Calculated properties

compound	space group	case	theory	remark	electron affinity [eV]
SnF4	I4/mmm	sheet, 3 layers	rev-vdW-DF2	-	7.58
GeSb2Se4	R3m	sheet, 1 layer	r²SCAN+rVV10	doubtful	5.56